{"formula": "an O vacancy with added H near the interface of Al2O3 on GaN(0001)", "case": "4.8 Å into the amorphous Al2O3 from interface 1, the Ga face, (0001), of GaN against Al2O3", "xc": "r2SCAN", "remark": "one site in one model; the passivant doesn't stay bonded at the defect; this method missed its lab check", "relaxed O-H bond length, charge +3 [Å]": 1.001, "harmonic O-H stretch wavenumber, charge state +3 [cm^-1]": 3015, "O-H stretch wavenumber with anharmonic correction, charge +3 [cm^-1]": 2628, "harmonic ν(O-D) at q = +3 [cm^-1]": 2195, "anharmonic O-D stretch wavenumber at charge state +3 [cm^-1]": 1995}
{"formula": "V_O + H near the interface of m-HfO2(001) on amorphous SiO2", "case": "distance from interface 1 into the amorphous SiO2: 0.6 Å", "xc": "r2SCAN", "remark": "one site in one model; the passivant doesn't stay bonded at the defect; this method missed its lab check", "relaxed O-H bond length, charge +3 [Å]": 1.006, "harmonic O-H stretch wavenumber, charge state +3 [cm^-1]": 2899, "O-H stretch wavenumber with anharmonic correction, charge +3 [cm^-1]": 2486, "harmonic ν(O-D) at q = +3 [cm^-1]": 2110, "anharmonic O-D stretch wavenumber at charge state +3 [cm^-1]": 1893}